## clean tungsten (110) surface, tetrakis(dimethylamido)hafnium adsorbed on a full inhibitor layer of FC6H4NH2 (bound by FC6H4NH2 → C6H5NF* + ½ H2; 2.7 per nm²), 1.48 nm² supercell
transition-state theory on rev-vdW-DF2//r²SCAN+rVV10 results
remark: not checked against measurements; with estimated vibrations
Arrhenius activation energy of molecular desorption at 250 °C: 0.74 eV
150 °C rate constant for desorption as the intact molecule, as log10(k/s⁻¹): 10.3
250 °C rate constant for desorption as the intact molecule, as log10(k/s⁻¹): 12.0

## amorphous HfO2 with 6.7 OH per nm², diethylzinc adsorbed on a full inhibitor layer of (dimethylamino)trimethylsilane (bound by SiMe3(NMe2) + H* → SiC3H9* + C2H7N; 2.5 per nm²), 1.19 nm² cell
transition-state theory on r²SCAN+rVV10 results
remark: not checked against measurements; one patch of a glass that a learned potential made; with estimated vibrations
Arrhenius activation energy of molecular desorption at 250 °C: 0.54 eV
log10(A<sub>des</sub> / s⁻¹) for molecular desorption at 250 °C: 17.0
150 °C rate constant for desorption as the intact molecule, as log10(k/s⁻¹): 10.6
250 °C rate constant for desorption as the intact molecule, as log10(k/s⁻¹): 11.8
350 °C rate constant for desorption as the intact molecule, as log10(k/s⁻¹): 12.6